Calculated properties

| Compound | Case | Functional | Remark | Hf 4f7/2 chemical shift referenced to the substrate's own Hf 4f7/2 line [eV] |
|---|---|---|---|---|
| bare monoclinic HfO2(-111) | surface Hf atom (bonded to 6 O, and to N of the adsorbate; 0.9 Å below the adsorbate-free surface's top heavy atom; one of 3 alike) beside the adsorbed product of the step Hf(NMe2)4 → Hf(NMe2)3* + NMe2*, coverage 0.76 per nm² | PBEsol ΔSCF on r²SCAN+rVV10 geometries | its lab check passed, but had no case like this; the product may have lower forms; less sure for a transition metal in a compound | -0.04 |